First-principles data

phonons alone in r2SCAN, at 300 K gives Mo<sub>2</sub>LaSi<sub>2</sub>C in P4/mmm, tetragonal a mean free path of conduction electrons at 300 K with the r2SCAN meta-GGA of 3.7 nm.